Ba2Cu(PO4)2 (C2/m), at 600 K by DFT-r2SCAN → lattice thermal conductivity along the a axis 1.6 W/m·K, phonon thermal conductivity along b 1.9 W/m·K, κ_ph ∥ c 1.3 W/m·K